HISS run on Ge dangling bond (backed by two Si and one Ge) with N in place of the Ge near the interface of SiO2 on relaxed Si0.5Ge0.5(001), 0.9 Å into the Si0.5Ge0.5 from interface 1 (remark: one site in one model; one charge is only metastable; the same calculation in HSE06 missed its lab check) finished: ε(0/-1) − E_VBM, Si0.5Ge0.5 = 1.27 eV, ε(0/-2) − E_VBM, Si0.5Ge0.5 = 1.26 eV, ε(-1/-2) − E_VBM, Si0.5Ge0.5 = 1.25 eV
HISS run on Ge vacancy (V_Ge) near the interface of a coherent Si0.5Ge0.5 film on Si(001), 7.7 Å into the Si0.5Ge0.5 from interface 1, at a site bonded to 3 Ge + 1 Si (remark: one site in one model; one charge is only metastable; a nearby site is lower; a lower state of another sort isn't counted; the same calculation in HSE06 missed its lab check) finished: ε(+1/0) − E_VBM, Si0.5Ge0.5 = -0.23 eV